Q: What does r2SCAN+rVV10 give for Li2GeBr4 [Fdd2]?
A: The electron density of states mass is 0.99 m_e, the effective density of conduction states at 300 K is 2.5e+19 per cm³, the distance to the next conduction band is 0.05 eV, the hole mass is 1.3 m_e, the hole density of states mass is 2.0 m_e and the effective density of valence states at 300 K is 7e+19 per cm³.

Q: What does HSE06 give for BeCdGe$_2$As$_4$ [I-4]?
A: The calculated least direct gap is 1.11 eV, the calculated band gap with spin-orbit coupling is 0.90 eV and the calculated least direct gap with spin-orbit coupling is 0.99 eV.